First-principles data

At the r2SCAN level, CoNiSi₄ [P4/mmm, tetragonal] shows a shear modulus of 88 GPa and a Young's modulus of 228 GPa.

According to r2SCAN, Nb₄Mn₆BeZn [P3̄m1, trigonal] has a shear modulus of 88 GPa and a Young's modulus of 206 GPa.

At the r2SCAN level, NiPt [R3̄m, rhombohedral] shows a shear modulus of 104 GPa and a Young's modulus of 270 GPa.

According to r2SCAN, AlCr₃Te₆ [P3̄1m, trigonal] has a shear modulus of 25 GPa and a Young's modulus of 63 GPa.

At the r²SCAN+rVV10 level, In₃As₅F₁₂ [Cc, monoclinic] shows a shear modulus of 22 GPa and a Young's modulus of 58 GPa.

According to r2SCAN, Fe₂Ir₃B [P6₃/mmc, hexagonal] has a shear modulus of 134 GPa and a Young's modulus of 343 GPa.

According to r2SCAN, Ti₂NiB₃ [R3̄m, rhombohedral] has a shear modulus of 117 GPa and a Young's modulus of 299 GPa.

According to r2SCAN, Li₂BeGeO₄ [I4̄, tetragonal] has a shear modulus of 65 GPa and a Young's modulus of 163 GPa.

At the r2SCAN level, CoPd₆PtSi₄ [P6̄2m, hexagonal] shows a shear modulus of 52 GPa and a Young's modulus of 143 GPa.

At the r2SCAN level, YNiPt [P6₃/mmc, hexagonal] shows a shear modulus of 37 GPa and a Young's modulus of 101 GPa.

At the r2SCAN level, MnNiCu2Al2 [P4/mmm] shows a shear modulus of 69 GPa and a Young's modulus of 177 GPa.

At the r²SCAN+U level, Cu2Be7O9 [P-4b2] shows a shear modulus of 130 GPa and a Young's modulus of 325 GPa.